First-principles data

alpha-Al2O3 (R-3c), Ge on Al's site next to Si on Al's site, charge +1, spin 1/2, about C1 symmetry, nucleus: O with 3 Al at 1.85 to 2.00 Å and 1 Ge at 1.87 Å, 1.87 Å from the atom with the most spin by DD-PBE0 on HSE06 geometries (remark: this charge is never the stable one; the sign means little, as η is near 1) → electric quadrupole interaction constant eQV_zz/h of O-17 -3.02 MHz
B4 ZnO, Ni_Zn center, charge 0, spin 1, about Cs symmetry, nucleus: O with 3 Zn at 1.96 to 1.97 Å and 1 Ni at 1.99 Å, 1.99 Å from the atom with the most spin by HSE06 → electric quadrupole interaction constant eQV_zz/h of O-17 1.18 MHz, electric field gradient asymmetry parameter 0.21, site spin magnetisation (Voronoi-cell integration) 0.032 electrons, integrated p spin density inside the atomic PAW sphere 0.024 electrons
rutile (TiO₂), Ir_Ti center, charge +1, spin 1, about D2h symmetry, nucleus: O with 1 Ir at 1.91 Å and 2 Ti at 2.04 to 2.05 Å, 1.91 Å from the atom with the most spin, mean of 2 alike by r²SCAN on HSE06 geometries → electric quadrupole interaction constant eQV_zz/h of O-17 -4.09 MHz, site spin magnetisation (Voronoi-cell integration) 0.184 electrons
HfZrO₄ (#7), Sc_Hf–V_O, polar orthorhombic phase, Hf and Zr in alternate (001) planes, charge 0, spin 1/2, on the O site with 2 Hf and 1 Zr at a mean 2.11 Å, about C1 symmetry, nucleus: O with 1 Hf at 2.03 Å, 1 Zr at 2.13 Å and 1 Sc at 2.14 Å, 3.15 Å from the atom with the most spin by r²SCAN on HSE06 geometries → electric quadrupole interaction constant eQV_zz/h of O-17 0.74 MHz, site spin magnetisation (Voronoi-cell integration) 0.040 electrons